NaInClI in No. 123; GGA-PBEsol; mass density: 3.781 g/cm3; average nearest-neighbor distance ⟨dNN⟩: 3.088 Å; cell parameter a: 4.620 Å; unit-cell parameter c: 6.176 Å; average distance from the In site to its 6 nearest neighbors: 3.207 Å
ordered Ge0.5Si0.5O2 in No. 5, at 6 GPa; GGA-PBE; cell parameter a: 4.610 Å; cell length b: 8.754 Å; unit-cell parameter c: 7.997 Å; mass density: 3.390 g/cm3; average nearest-neighbor distance ⟨dNN⟩: 1.649 Å; minimum first-shell distance around Si: 1.607 Å
MgGe2O5 in Cmcm; GGA-PBE; formation energy per atom: -1.88 eV per atom
LuYAl2O6 in Imm2, on the lattice of LaYAl2O6; GGA-PBEsol (remark: without LO-TO splitting); ω_max(Γ): 699 cm^-1
WMoN2 in P-3m1, +1% uniaxial strain along [0001]; revPBE; electronic density of states near the Fermi level (within about 0.2 eV): 0.460 states/eV per atom; average vF: 7.160 10⁵ m/s
Lu2GaAlS5O in No. 8; HSE06@PBE; calculated bandgap: 2.01 eV
LaY2LuO6 in Cm, +0.75% biaxial strain in the (100) plane; GGA-PBE; electron band mass: 1.25 m_0
W3Tc in No. 223; revPBE; calculated bandgap: 0.00 eV
VAg3 in No. 221; GGA-PBE (remark: without LO-TO splitting); ω_max(Γ): 182 cm^-1
CdTe, +1% uniaxial deformation along [111], cell otherwise fixed; B3LYP; calculated direct gap Eg,dir: 1.840 eV; vs experiment: unstrained CdTe (β, F-43m): band gap = 1.44 eV (300 K)
NaScSn2O6 in No. 121; GGA-PBEsol (remark: doubtful: it includes the strain energy of another functional's geometry); formation energy per atom: -2.03 eV per atom
L10 PdFe; EAM (force field); lowest q = 0 optical phonon frequency ν_opt (minus sign if imaginary): 170.3 cm^-1
InGa2N3 in No. 186, under uniaxial strain of +2% in the [11-20] direction; GGA-PBEsol; strain-induced change in total energy: 3.110 meV atom⁻¹; uniaxial stress (tension positive): 4.164 GPa
AgMoO3 in Pm-3m; MACE-MPA-0 (machine-learned potential); mean atomic volume: 12.7 Å³/atom
SnPtS4 in No. 10, +2% biaxial strain parallel to (001), zero out-of-plane strain; PBE+D3(BJ); reciprocal of the direction-averaged inverse hole effective mass: 0.558 m_0; strain-induced change in total energy: 5.643 meV atom⁻¹; mean in-plane stress σ∥ (positive = tensile): 2.248 GPa
Ta2WC3 in C2/m, +1% biaxial strain in the (001) plane, other dimensions held; GGA-PBEsol; average nearest-neighbor distance ⟨dNN⟩: 2.208 Å; minimum first-shell distance around C: 2.201 Å; longest C bond length in the first coordination shell: 2.245 Å
HgCrSbO4 in No. 62; PBE+U; mean atomic volume: 16.6 Å³/atom
C15 Au2Pb, +1.6% equibiaxial strain in (001); GGA-PBEsol; calculated bandgap: 0.00 eV; vs experiment: unstrained Au2Pb (Fd-3m): band gap = 0 eV (a metal, no gap)
Ba2HfRuO6 in No. 225, under uniaxial strain of -0.75% in the [001] direction; MACE-MPA-0 (machine-learned potential); strain-induced change in total energy: 0.591 meV atom⁻¹; uniaxial stress (tension positive): -1.805 GPa
HfZrTa2Te8 in No. 10, under uniaxial strain of -2.4% in the [010] direction; r²SCAN+D3(BJ); cell parameter a: 6.661 Å; cell length b: 3.741 Å; unit-cell parameter c: 13.65 Å; mass density: 8.067 g/cm3; average nearest-neighbor distance ⟨dNN⟩: 2.828 Å; minimum first-shell distance around Hf: 2.844 Å
perovskite CdSnO3; GGA-PBE; formation energy per atom: -1.40 eV per atom
MnFePt in No. 156; DFT-LDA; electronic density of states near the Fermi level (within about 0.2 eV): 1.314 states/eV per atom; average vF: 3.218 10⁵ m/s
Nb4AlC3 in P63/mmc, +2.4% shear strain between [1-100] and [11-20]; GGA-PBE; electronic density of states near the Fermi level (within about 0.4 eV): 0.297 states/eV per atom; strain-induced change in total energy: 3.647 meV atom⁻¹; shear stress τ: 3.637 GPa
IrCuAs2I2 in No. 14; DFT-LDA; lowest q = 0 optical phonon frequency ν_opt (minus sign if imaginary): -48.85 cm^-1